Calculated properties

Cd2Zn2S3Se (P3m1), +1.5% biaxial strain in the (0001) plane | MACE-MPA-0 (machine-learned potential) | wavenumber of the lowest-lying optical phonon at the Brillouin zone centre (negative if imaginary) 19.52 cm-1
ordered Sn0.5Ge0.25Si0.25 (No. 156), at 1.5 GPa | GGA-PBE | wavenumber of the lowest-lying optical phonon at the Brillouin zone centre (negative if imaginary) 38.99 cm-1
SiO2 (Fd-3m), +2.4% uniaxial strain along [111], other dimensions held | GGA-PBEsol | wavenumber of the lowest-lying optical phonon at the Brillouin zone centre (negative if imaginary) -48.18 cm-1
AlGaInP3 (No. 44) | GGA-PBEsol | wavenumber of the lowest-lying optical phonon at the Brillouin zone centre (negative if imaginary) 74.06 cm-1 | average high-frequency dielectric constant 10.05 | polarization-averaged long-wavelength refractive index 3.170
Al2GaB2As5 (No. 44), -2% uniaxial strain along [100] | r²SCAN | wavenumber of the lowest-lying optical phonon at the Brillouin zone centre (negative if imaginary) 71.93 cm-1
HgCd2MgSe4 (No. 38) | GGA-PBE | wavenumber of the lowest-lying optical phonon at the Brillouin zone centre (negative if imaginary) 24.74 cm-1
rorisite (CaFCl) (P4/nmm) | GGA-PBEsol | wavenumber of the lowest-lying optical phonon at the Brillouin zone centre (negative if imaginary) 141.8 cm-1
BeTeO4 (No. 82), +3.6% shear strain between [100] and [001] | r²SCAN | wavenumber of the lowest-lying optical phonon at the Brillouin zone centre (negative if imaginary) 157.0 cm-1 | average high-frequency dielectric constant 2.862 | polarization-averaged long-wavelength refractive index 1.692
L12 GaFe3, -2.4% uniaxial strain along [001], other dimensions held | GGA-PBE | wavenumber of the lowest-lying optical phonon at the Brillouin zone centre (negative if imaginary) 189.3 cm-1
ZnHgI4 (P-4m2) | PBE+D3(BJ) | wavenumber of the lowest-lying optical phonon at the Brillouin zone centre (negative if imaginary) 14.55 cm-1 | average high-frequency dielectric constant 5.375
CaF2-type cobalt disilicide, +3% uniaxial strain along [111], other dimensions held | PET-OMat-S (machine-learned potential) | wavenumber of the lowest-lying optical phonon at the Brillouin zone centre (negative if imaginary) 284.9 cm-1
NaSrLaTeO6 (F-43m) | SevenNet-0 (machine-learned potential) | wavenumber of the lowest-lying optical phonon at the Brillouin zone centre (negative if imaginary) -225.3 cm-1